(0 1 0)-oriented monoclinic intermetallic La$_2$PtSn$_2$ surface [C2/m], t$_{film}$ = 4.6 Å; PET-OMAD-S (machine-learned potential); specific surface energy 1.0 J m-2
monoclinic ordered Ga$_{0.125}$Al$_{0.875}$P$_{0.875}$As$_{0.125}$ [Cm]; PET-OMAD-S (machine-learned potential); formation energy from the elements -0.5 eV/atom
monoclinic intermetallic La$_3$Au$_3$Al$_4$Ga$_2$ [Cm]; r2SCAN; avg. distance from Ga to its 10 NNs 2.978 Å; avg. distance from Al to its 10 NNs 2.965 Å
tetragonal tantalum palladium telluride (TaPd$_6$Te) [P4/mmm]; PBEsol; DOS near E$_F$ (about ±0.4 eV) 0.521 states/eV per atom
SrMgAl4 [P6/mmm], (10-10) surface, 8.0 Å film; r²SCAN+SOC; calculated energy band gap 0.0 eV
Nb2CSe2, Si substituting for C in a sheet, 1 in 9; PBEsol (remark: doubtful); substitution energy E$_{sub}$ 1.9 eV
In2PbBr6 [R3], Zn substituting for In (site 1 of 2), 1 in 8; PBEsol; total spin moment per cell 1 μ_B; largest single-site spin moment (m$_{max}$) 0.119 μ_B
orthorhombic scandium rhodium selenide (Sc$_7$Rh$_2$Se$_2$) [Imm2], (0 1 0) facet, t$_{film}$ = 7.0 Å; vdW-DF3-opt2; WF 4.1 eV
trigonal U$_2$AsN$_2$ [P-3m1], V$_{\mathrm{As}}^{×}$ defect, 30 atoms/cell; HISS; total spin moment per cell 21 μ_B; largest single-site spin moment (m$_{max}$) 1.549 μ_B
Mg2TiSn [P4/mmm], In substituting for Mg, 1 in 16; GAM; DOS near E$_F$ (about ±0.4 eV) 0.702 states/eV per atom
Ti3Mo4RuN8 [Cm], neutral Mo vacancy (site 3 of 4), 32-atom cell; SCAN+rVV10; DOS near E$_F$ (about ±0.4 eV) 0.330 states/eV per atom
chalcopyrite copper aluminum disulfide [I-42d], Pt$_{\mathrm{Cu}}$ defect, 1 out of 8; MACE-MPA-0 (machine-learned potential); substitution energy E$_{sub}$ 1.4 eV
Sr2Pd4SnSb3 [P-4m2], neutral O interstitial, 30-atom cell; r2SCAN; DOS near E$_F$ (about ±0.4 eV) 0.435 states/eV per atom
orthorhombic ordered In$_{0.5}$Ga$_{0.5}$As$_{0.5}$Sb$_{0.5}$ [Pmm2], As$_{\mathrm{Ga}}^{×}$ defect (site 1 of 3), 24 atoms/cell; PBE0; calculated energy separation between the highest filled and lowest empty states 0.000 eV
tetragonal intermetallic La$_2$Ir$_4$AlSn$_3$ [P-4m2]; r2SCAN; DOS near E$_F$ (about ±0.4 eV) 0.581 states/eV per atom
InGa4AlSb6 [Cm]; r2SCAN; calculated width of the largest electronic gap close to E$_F$ 0.577 eV; calculated energy separation between the highest filled and lowest empty states 0.577 eV
monoclinic intermetallic FeCo$_4$Ir$_7$ [P2/m]; r2SCAN; mass density 17.38 g/cm3; mean nearest-neighbour (NN) spacing 2.579 Å; lattice parameter along the a axis 5.292 Å; lattice parameter b 3.738 Å; c-axis lattice parameter 8.330 Å; cell angle beta (conventional cell) 108.3 deg
hexagonal intermetallic Mg$_{14}$CrGa [P-6m2], V$_{\mathrm{Mg}}^{×}$ defect (next to 12 Mg), 32 atoms/cell; PBEsol; DOS near E$_F$ (about ±0.4 eV) 0.428 states/eV per atom; spin polarization near the Fermi level -7.72 %; total spin moment per cell 7.98 μ_B; largest single-site spin moment (m$_{max}$) 3.921 μ_B
Sn$_2$PtS$_4$Se$_2$, sheet; HSE12 (remark: doubtful); conduction band minimum below the vacuum level 4.4 eV
hexagonal niobium selenide (Nb$_3$Se$_4$) [P6$_3$/m], (0001) facet, t$_{film}$ = 8.6 Å; PBEsol; WF 4.3 eV
orthorhombic cesium palladium sulfide (Cs$_2$PdS$_2$) [Cmc2$_1$], (1 1 0) facet, t$_{film}$ = 10.6 Å; HSE03; conduction band minimum below the vacuum level 1.2 eV
(1 1 0)-oriented tetragonal intermetallic Fe$_3$Pt$_2$Ni surface [P4/mmm], t$_{film}$ = 7.5 Å; r2SCAN; DOS near E$_F$ (about ±0.2 eV) 0.788 states/eV per atom; spin polarization near the Fermi level -65.16 %; largest single-site spin moment (m$_{max}$) 3.420 μ_B
cubic intermetallic YPd$_7$ [Fm-3m], V$_{\mathrm{Pd}}^{×}$ defect (next to 10 Pd and 2 Y), Pd-rich case, periodic cell with 32 atoms; r2SCAN; defect formation energy 1.2 eV
orthorhombic vanadium monoboride (VB) [Pnma], N$_{\mathrm{i}}^{×}$ defect, V-rich case, periodic cell with 32 atoms; PET-OMat-S (machine-learned potential); defect formation energy 1.9 eV